First-principles data

optB88-vdW//rev-vdW-DF2 predicts that Al(N(CH3)2) adsorbed on Al-terminated Al3Ta(110) (remark: the same calculation in rev-vdW-DF2 missed its lab check) has a reaction energy to form it from solid aluminum and gaseous CH4, NH3 and H2 of 1.10 eV. RPBE//rev-vdW-DF2 predicts that CNH2(ads) on Si-terminated MoSi2(112), tetragonal phase (remark: the same calculation in rev-vdW-DF2 missed its lab check) has an E_f [CH4(g)/NH3(g)/H2(g) reference] of 2.17 eV. HSE06 (relaxed in HSE06) gives chlorine interstitial defect in a-In-Ga-O, In/Ga = 1/1 (at a site where it rests at charge -1 as a chloride ion, with Cl bonded to In at 2.63 Å, In at 2.67 Å, Ga at 2.70 Å, Fermi level at the conduction band minimum, against ½Cl2) (remark: a learned potential made the glass; not checked against measurements; one site in one model) an E^f (q = -1) of -0.82 eV. optB88-vdW//rev-vdW-DF2 gives Rh(cyclo[CCHCHCHCH])(C2H4)2/Rh(111) (remark: the same calculation in rev-vdW-DF2 missed its lab check) a ΔEf (vs. Rh(s), CH4(g), H2(g)) of 7.80 eV. r2SCAN+rVV10//rev-vdW-DF2 predicts that CH3O on the Ni/Si-terminated (111) surface of NiSi (remark: the same calculation in rev-vdW-DF2 missed its lab check) has an E_f [CH4(g)/H2O(g)/H2(g) reference] of -0.44 eV. DD-PBE0 predicts that a substitutional fluorine impurity (F_O) in an amorphous oxide of In and Zn in the atomic ratio 1:5 (at an O site originally bonded to Zn at 1.98 Å, In at 2.09 Å, In at 2.10 Å, Fermi level at the conduction band minimum, against ½F2 and ½O2) (remark: a learned potential made the glass; not checked against measurements; one site in one model) has an E^f (q = +1) of -1.33 eV. rev-vdW-DF2 gives RuCl adsorbed on the Ru(0001) surface (remark: this method missed its lab check) a ΔEf (vs. Ru(s), HCl(g), H2(g)) of -0.28 eV. rev-vdW-DF2 predicts that H_ad on Ni(111) (remark: this method missed its lab check) has a formation energy relative to H2(g) of -0.54 eV. r²SCAN predicts that an O vacancy near the interface of Hf0.5Zr0.5O2/SiO2 on Si(001) (2.6 Å into the amorphous SiO2 from interface 3, the second interface of SiO2 with Hf0.5Zr0.5O2, at a site bonded to 1 Hf + 1 Si, Fermi level at the VBM of Si, against O2 molecules) (remark: one site in one model; not checked against measurements) has a defect formation energy E_f for q = +2 of 6.26 eV, a defect formation energy E_f for q = +1 of 6.25 eV and a defect formation energy E_f for q = 0 of 6.41 eV. HISS predicts that a single F-for-O substitution in an amorphous oxide with cation composition In:Ga:Zn = 1:3:6 (mean over sites, Fermi level at the conduction band minimum, against ½F2 and ½O2) (remark: a learned potential made the glass; not checked against measurements; some of its traps are shallow in r2SCAN, and may ionise in a larger cell) has an E^f (q = -1) of 0.30 eV. optB88-vdW//rev-vdW-DF2 predicts that OCHC(O)O adsorbed on Cu(111) (remark: the same calculation in rev-vdW-DF2 missed its lab check) has an E_f [H2O(g)/CH4(g)/H2(g) reference] of 3.69 eV. r2SCAN+rVV10//rev-vdW-DF2 gives CN adsorbed on Si-terminated ZrSi2(021) (axes c < a < b) (remark: the same calculation in rev-vdW-DF2 missed its lab check) an E_f [CH4(g)/NH3(g)/H2(g) reference] of 2.13 eV. rev-vdW-DF2 predicts that Al(N(CH3)2)2Cp adsorbed on the Al/Co-terminated CoAl(110) surface (remark: this method missed its lab check; the program warned about an electronic state) has an E_form vs. Al(N(CH3)2)2Cp(g) of -3.45 eV and a reaction energy to form it from solid aluminum and gaseous CH4, NH3 and H2 of 5.78 eV. optB88-vdW//rev-vdW-DF2 gives Si2 adsorbed on Si-terminated Mo3Si(110) (remark: the same calculation in rev-vdW-DF2 missed its lab check) a formation energy referenced to gas-phase SiH4 and H2 of -0.75 eV. rev-vdW-DF2 predicts that CH3C(CH)CH3 adsorbed on Mo(110) (remark: this method missed its lab check) has a formation energy referenced to gas-phase CH4 and H2 of 2.00 eV. rev-vdW-DF2 gives Al(CH3) adsorbed on the Al-terminated θ-CuAl2(001) surface (remark: this method missed its lab check) a ΔEf (vs. Al(s), CH4(g), H2(g)) of 0.43 eV. RPBE//rev-vdW-DF2 gives cyclo-CH(O)CHCH2CH2CHCH adsorbed on Ir(211) (remark: the same calculation in rev-vdW-DF2 missed its lab check) an E_f [H2O(g)/CH4(g)/H2(g) reference] of 6.92 eV. optB88-vdW//rev-vdW-DF2 predicts that CH2(ads) on Si-terminated WSi2(112), tetragonal phase (remark: the same calculation in rev-vdW-DF2 missed its lab check; the surface itself rearranges) has a formation energy referenced to gas-phase CH4 and H2 of 0.54 eV. r²SCAN predicts that an O vacancy near the interface of amorphous HfO2 on amorphous InGaZnO4 (6.3 Å into the amorphous InGaZnO4 from interface 1, at a site bonded to 2 Ga + 1 In, Fermi level at the VBM of amorphous InGaZnO4, against O2 molecules) (remark: one site in one model; not converged with the cell's size; not checked against measurements) has a defect formation energy E_f for q = +1 of 3.10 eV. optB88-vdW//rev-vdW-DF2 gives Ta(NH2)Cl2/ε-TaN(10-11) (N-terminated surface) (remark: the same calculation in rev-vdW-DF2 missed its lab check) a reaction energy to form it from solid tantalum and gaseous HCl, NH3 and H2 of -5.48 eV. optB88-vdW//rev-vdW-DF2 gives SiH3SiH2 adsorbed on Co/Si-terminated CoSi(100) precovered with 12.8 Si per nm² (1.17 nm² cell) (remark: the same calculation in rev-vdW-DF2 missed its lab check on clean surfaces) a formation energy referenced to gas-phase SiH4 and H2 of -0.64 eV and a change in adsorbate binding energy from the clean surface (positive = weakened, negative = strengthened) of 1.48 eV. optB88-vdW//rev-vdW-DF2 gives SiCl2CH3 adsorbed on the Co(0001) surface (remark: the same calculation in rev-vdW-DF2 missed its lab check) a formation energy referenced to gas-phase CH4, SiH4, HCl and H2 of -2.92 eV. RPBE//rev-vdW-DF2 predicts that Ni(NO) on Si-terminated NiSi2(111) (remark: the same calculation in rev-vdW-DF2 missed its lab check) has a reaction energy to form it from solid nickel and gaseous NH3, H2O and H2 of 2.59 eV. RPBE//rev-vdW-DF2 gives TiN adsorbed on N/Ti-terminated TiN(100) (remark: the same calculation in rev-vdW-DF2 missed its lab check) a ΔEf (vs. Ti(s), NH3(g), H2(g)) of 1.47 eV.